DFT-HSE06 predicts that a Be–Ti defect pair (Be_Si–Ti_Si) in 4H-carborundum has a total spin moment for q = -1 of 1 μ_B and a total spin moment for q = -2 of 0 μ_B.